PbCl2, sheet, -0.5% uniaxial strain along a shortest lattice vector by PBEsol => IP 7.26 eV
zinc blende CuO by PBEsol => average DOS within approximately ±0.2 eV of the Fermi level 1.138 states/eV per atom, Fermi-surface average of v_F 2.850 10⁵ m/s